Calculations on cubic NiGaAl in F-43m, #216 with DFT-r2SCAN yield a mean atomic volume of 14.8 Å^3/atom.